ordered Ba0.5Sr1.5CdSb2 (Cm) / HSE06 / formation energy: -0.98 eV/atom